SrZnNi2F8 (Cmmm); r²SCAN+U; hole mass (along a): 3.8 m_e; hole mass (along b): 40 m_e